Crystal  Symmetry  Case  Theory  Remark  Phonon frequency at 50% thermal conductivity accumulation [THz]  Phonon mean free path at 50% cumulative thermal conductivity [nm]
β-Si3N4  -  substitutional scandium on the silicon site, q = -1, defect density 1×10²⁰ cm⁻³, RTA at 300 K, without phonon-carrier scattering  PBEsol (partly with r2SCAN force constants) + T-matrix and Boltzmann transport  the same calculation in r2SCAN missed its lab check on dopants that give free carriers; the defect's scattering is probably a little low; this method makes the pure crystal's conductivity far too high  3.0  240
cubic BAs  F-43m  interstitial O, neutral, 1e20 defects/cm³, 300 K, relaxation-time approximation  r2SCAN + T-matrix and Boltzmann transport  this method missed its lab check; rough, as an atom is too loosely held to be harmonic  3.7  310
corundum (Al2O3)  -  substitutional phosphorus on the aluminum site, charge state 0, defect concentration 1×10²⁰ cm⁻³, T = 300 K, within the RTA  r2SCAN + T-matrix and Boltzmann transport  this method missed its lab check  4.1  61
zinc-blende BP  F-43m  interstitial C, charge +1, 1 unpaired electron, no free-carrier scattering, 1e20 defects/cm³, 300 K, relaxation-time approximation  r2SCAN + T-matrix and Boltzmann transport  this method missed its lab check on dopants that give free carriers; leaves out scattering by the defect's spin or reorientation  3.4  800
4H-SiC  -  substitutional germanium on the carbon site, 4H phase, C h site, +2 charge state with 2 unpaired electrons, 1×10²⁰ defects per cm³, without scattering by free carriers, at 300 K in the relaxation time approximation  HSE06 (partly with r2SCAN force constants) + T-matrix and Boltzmann transport  the same calculation in r2SCAN missed its lab check on dopants that give free carriers; the defect's scattering is probably a little low; leaves out scattering by the defect's spin or reorientation; rough, as its electronic state depends on the k-points; the force constants are rough  7.6  41
AlSb  F-43m  Cu on Al's site, charge -2, no free-carrier scattering, 1e20 defects/cm³, 300 K, relaxation-time approximation  HSE06 (partly with r2SCAN force constants) + T-matrix and Boltzmann transport  the same calculation in r2SCAN missed its lab check on dopants that give free carriers; the defect's scattering is probably a little low  1.3  300
c-BN  -  substitutional titanium on the boron site, q = +1, defect density 1×10²⁰ cm⁻³, RTA at 300 K, without phonon-carrier scattering  PBEsol (partly with r2SCAN force constants) + T-matrix and Boltzmann transport  the same calculation in r2SCAN missed its lab check on dopants that give free carriers; the defect's scattering is probably a little low; from a small supercell, whose images affect the defect strongly  11  79
diamond cubic Si  Fd-3m, no. 227  iron interstitial, neutral defect with 2 unpaired electrons, concentration 1 × 10²⁰ cm⁻³, T = 300 K, RTA  PBEsol (partly with r2SCAN force constants) + T-matrix and Boltzmann transport  the same calculation in r2SCAN missed its lab check; leaves out scattering by the defect's spin or reorientation; from a small supercell, whose images affect the defect strongly  1.6  1300